First-principles data

W_2 cluster on OH/H-terminated Si(100)-(2×1) (one OH and one H per dimer, all OH on the same side of the dimer row), energetically lowest form found, including reactive binding to the surface | r2SCAN+rVV10 (remark: this method missed its lab check; an atom lies within the surface; the lowest form lies wholly beneath the top layer; it reacts with the surface, and a lower structure may well be missing) | energy per atom relative to the bulk metal: 3.01 eV
amorphous oxide with a metal composition of In:Ga:Zn = 1:4:1, O atom (bonded to 1 In and 3 Ga; 3.50 Å from the defect) at an O vacancy holding two H (charge +2; as one H on metal and a hydroxyl; the missing O was bonded to 2 Ga and 1 Zn; nearest metals Ga at 1.8 Å, Ga at 1.9 Å, Zn at 2.6 Å, Ga at 2.9 Å and Ga at 3.7 Å) | DFT (r2SCAN) (remark: not checked against measurements; a learned potential made the glass; without the cell's charged background, about 0.2 eV higher per unit of positive charge; with the core hole its sign may differ) | initial-state oxygen 1s core-electron binding energy minus its mean value in the film without defects: 0.15 eV | O 1s BE shift (initial state only, same atom, defective minus pristine): 0.01 eV
(La, Li) co-doped CaTiO<sub>3</sub> perovskite (1 La and 1 Li on Ca sites per 8 f.u.), most stable configuration found, stress-free, Pm symmetry, pseudocubic setting (a ≤ b ≤ c) | r2SCAN+rVV10 (remark: not checked against measurements; the perovskite cell's tilts and polarity may come from its cation order; the cell is polar, so this may be a frozen ferroelectric's response; includes local shifts around the defects) | P<sub>ion</sub> (formal charges): 20.1 μC/cm²
α-cristobalite SiO2(101) with 4.9 single silanols per nm², reaction O-Ge(OEt)3* + Te(SiMe3)2 → O-Ge(OEt)2(Te(SiMe3))* + SiMe3(OEt) (ligand swap with a co-reactant; following O-H* + Ge(OEt)4 → O-Ge(OEt)3* + EtOH; the grafted Ge is bonded to one O of the surface), 1.63 nm² cell | r2SCAN+rVV10 | ΔE<sub>ZPE</sub> for the forward barrier from the adsorbed state: -0.02 eV | ΔE<sub>ZPE</sub> of the TS, referenced to infinitely separated reactants: -0.03 eV | ZPE contribution to the adsorption energy of the intact reactant: 0.00 eV | reaction zero-point energy change ΔZPE (infinitely separated reactants to infinitely separated products): 0.01 eV
Si vacancy with added 3 H near the interface of SiO<sub>2</sub> on Si<sub>0.75</sub>Ge<sub>0.25</sub>(001) strained to Si, d<sub>int</sub> = 3.5 Å (in Si<sub>0.75</sub>Ge<sub>0.25</sub>, from interface #1) | hybrid DFT (HSE06) (remark: one site in one model) | spin-only total magnetic moment of the supercell, charge state -1: 0.00 μ_B
a free-standing (011) film of 8 cation layers cut from monoclinic (P21/c) Hf0.5Zr0.5O2, Hf and Zr in alternate planes, with 3 HCl taken up on each face per 38 Å² cell | r2SCAN+rVV10 (remark: not checked against measurements; some molecules are loosely bound and turn easily; sensitive to the arrangement of H) | mean bond length of Cl bound to 1 cation (at the face with the lower vacuum level): 2.51 Å | mean Bader charge of Cl bound to 1 cation (at the face with the lower vacuum level): -0.67 e | average bond length of 2-fold coordinated Cl at the surface with the lower vacuum level: 2.53 Å | average net charge from Bader partitioning for chlorine bonded to 2 cations at the surface with the lower vacuum energy level: -0.66 e | average bond length of 3-fold coordinated O at the surface with the lower vacuum level: 2.09 Å | average net charge from Bader partitioning for oxygen bonded to 3 cations at the surface with the lower vacuum energy level: -1.29 e
encounter complex of the gas-phase protolysis SnCl<sub>2</sub> + CH<sub>3</sub>C(O)OH → Sn(CH<sub>3</sub>C(O)O)Cl + HCl, singlet spin state | ωB97M-V//ωB97X-D3(BJ) (remark: not checked against measurements) | ΔH_298 with respect to the isolated reactants: -91.1 kJ mol⁻¹
aqueous cleavage of the Si-Si bond of SiH(OH)-SiH2 in the ring SiH(OH)(SiH2)5 (a cluster model of amorphous silicon) by HF, microsolvated by 3 extra waters, 1 mol/L etchant, associative route | ωB97M-V/C-PCM//B3LYP-D4 (remark: this method missed its lab check) | free energy of the product complex with respect to the isolated reactants at 25 °C: -86.6 kJ mol⁻¹
interstitial O near the Si<sub>2</sub>N<sub>2</sub>O/Si(001) interface, 0.6 Å from interface 2 into the Si, 2×Si bonds at Q = 0, 2×Si bonds at Q = -2, E<sub>F</sub> at Si valence-band top, chemical potential from the isolated O<sub>2</sub> molecule | HISS (remark: one site in one model; the defect moves or rebonds away from this site; not checked against measurements) | E^f (q = 0): -4.15 eV | E^f (q = -1): 0.53 eV
amorphous In-Zn oxide (In:Zn = 1:5), Zn atom (bonded to 4 O at 1.88 to 2.03 Å), defect-free, quenched sample 4 | DFT (r2SCAN) (remark: such values missed their lab check; a learned potential made the glass) | ⁶⁷Zn quadrupolar coupling constant C_Q: 16.7 MHz | quadrupole asymmetry parameter η: 0.63
RuO<sub>4</sub> on OH/H-terminated Ge(100)-(2×1), one of each per dimer, with the OH groups all on one side of the dimer row, associative (non-dissociative) adsorption at 0.78 nm⁻² | r2SCAN+rVV10 (remark: the gap nearly closes, so it's sensitive to the cell and method; at best metastable, as a reacted form is lower in r2SCAN+rVV10) | shortest Ru-O bond length between adsorbate and surface: 2.79 Å | smallest H-acceptor separation among surface-donated O-H···O hydrogen bonds: 1.91 Å | largest change in Ru–O bond distance upon adsorption: 0.031 Å
tetragonal Ta<sub>2</sub>Si (I4/mcm, tetragonal), substrate-free layer, 1.76 nm thick, parallel to the (101) plane, 27-atomic-layer slab, both surfaces Ta-terminated, unrelaxed spacing of 0.34 Å to the subsurface Si layer, T = 300 K, transport along [1-1-1] | RPBE on rescaled r2SCAN geometries (remark: not checked against measurements) | G<sub>ball</sub>/W: 5.80 G₀/nm | area-normalized ballistic conductance: 0.253 ×10¹⁵ S/m² | ballistic conductance per unit area normalised by its bulk value: 0.571 | bulk-normalized conductivity (CRTA, same τ as bulk): 0.259
amorphous In-Ga oxide (In:Ga = 1:2), O atom (neighbours Ga at 1.93 Å (which has 4 O), In at 2.17 Å (5 O), In at 2.25 Å (5 O), In at 2.37 Å (6 O)), defect-free, quenched sample 4, 1 eV broadening, energy scale calibrated to ZnO's measured peak | r2SCAN with a full core hole (remark: not checked against measurements; a learned potential made the glass) | O K-edge absorption cross section at the 1st of 3 peaks: 1.41 Mb | X-ray absorption cross-section σ at the 2nd of 3 O K-edge peaks: 0.92 Mb | peak absorption cross section σ<sub>peak</sub> at the oxygen K edge (3rd peak out of 3): 0.86 Mb
gas-phase ligand exchange Cu(iPr-amd) + SiCl4 → CuCl + SiCl3N(C(CH3)(NCH(CH3)2))(CH(CH3)2), iPr-amd: N,N'-diisopropylacetamidinate | ωB97X-D3(BJ) | length of the reacting Cu–N bond in the first reactant: 2.02 Å | MBO(Cu–N) for the reacting bond in the first reactant: 0.97 | net charge on the Cu atom in reactant 1 by Hirshfeld partitioning: 0.36 e | separation between the Si and Cl atoms of the second reactant's reacting bond: 2.02 Å | MBO(Si–Cl) for the reacting bond in the second reactant: 1.25 | q(Si) (Hirshfeld, second reactant): 0.34 e
atomic N adsorbed on β-Si3N4(0001) with 6.0 Cl and 6.0 NH per nm², coverage 0.67 per nm² | r2SCAN+rVV10 (remark: at best metastable, as a reacted form is lower in r2SCAN+rVV10; a bond of the surface opens) | shortest N-Si bond length between adsorbate and surface: 1.70 Å | minimum N–N bond length, adsorbate to surface: 1.33 Å
SiH<sub>2</sub>Cl<sub>2</sub>* → SiHCl<sub>2</sub>* + H* on a RuSi(110) slab (CsCl type, Ru/Si-terminated) with a preadsorbed Cl coverage of 7.2 nm⁻², A = 0.97 nm² | rev-vdW-DF2 (remark: not checked against measurements; the layer rearranges into a higher form than its reference, and a lower one may exist; an adsorbed state may be short-lived) | reaction energy relative to isolated adsorbed species, without coadsorbate interactions: 0.02 eV